formula; case; theory; remark; result
MoO₂I₂(ads) → MoOI₂(ads) + O(ads) on Mo(321) at an Al precoverage of 5.4 nm⁻²; 1.11 nm² cell; harmonic transition-state theory on rev-vdW-DF2; "this method missed its lab check on clean surfaces' barriers; may be too fast, as any rise to the separated fragments isn't counted"; log10 of the reaction probability per gas-surface collision at 300 °C 0.0
the reaction H2O2* → 2 OH* on Ir(111) precovered with 2.9 CH2CHCH2 per nm²; 1.03 nm² cell; harmonic transition-state theory on rev-vdW-DF2; "this method missed its lab check on clean surfaces' barriers; any barrier to entering the layer is left out"; common logarithm of the reaction probability per surface collision from the gas phase at 300 °C, layer blocking not included 0.0